MnSnO3 [R3c], -1% biaxial strain in the (0001) plane / SevenNet-l3i5 (machine-learned potential) / E_strained − E_unstrained 2.086 meV atom⁻¹ / avg. in-plane stress (+ = tension) -2.721 GPa
Pt3TeSe5 [P3m1], +1.5% biaxial strain in the (0001) plane / PBE+D3(BJ) / E_strained − E_unstrained 5.071 meV atom⁻¹ / avg. in-plane stress (+ = tension) 2.678 GPa
Na3As-type Na3Sb, (0001)-plane biaxial strain: +1.6% / DFT (PBE) / E_strained − E_unstrained 2.842 meV atom⁻¹ / avg. in-plane stress (+ = tension) 0.861 GPa
δ′-Ti2N, +2% biaxial strain parallel to (100), zero out-of-plane strain / PET-MAD-S 1.6 (machine-learned potential) / E_strained − E_unstrained 12.93 meV atom⁻¹ / avg. in-plane stress (+ = tension) 7.955 GPa